[DFT-PBE] NaOH (I4/m): bulk modulus B_0 = 18 GPa